clean RuAl(110), surface Ru atom (bonded to 6 Al and 4 Ru, and to C of the adsorbate; 0.1 Å above the adsorbate-free surface's top heavy atom; one of 2 alike) beside intact adsorbed RuCp2, adsorbed at a surface density of 1.00 × 10¹⁴ per cm² by PBEsol ΔSCF on r2SCAN+rVV10 geometries (remark: its lab check passed, but had no case like this; at best metastable, as a reacted form is lower) → Ru 3d5/2 core-level shift with respect to the substrate line 0.00 eV